Simulation summary

compound  space group  functional  electron effective mass [electron masses]
Rb2Pb4O7  P-1  r2SCAN meta-GGA  0.87